Q: What does HSE06 (relaxed in HSE06) give for H_i in a-In-Ti-O (In:Ti = 5:1) (sample #1, 155 atoms) (remark: a learned potential made the glass; the activation energy is too high, to judge by measurements on In-Ga-Zn oxides; the highest saddle's energy is only estimated)?
A: The long-range diffusion barrier relative to the most stable site, q = +1 is 1.47 eV.

Task: estimate the DFT-HSE06 result for interstitial H in amorphous In-Sn-Zn oxide (In:Sn:Zn = 4:1:1) (mean over samples) (remark: a learned potential made the glass; the activation energy is too high, to judge by measurements on In-Ga-Zn oxides).
Answer: long-range diffusion barrier relative to the most stable site, q = +1 1.35 eV